Formula  Symmetry  Method  Volume dependence of the magnetic moment, ∂ln m/∂ln V  Hydrostatic bulk modulus [GPa]
Zr₃Mn₂Cu  P4/mmm  r²SCAN  0.91  92.4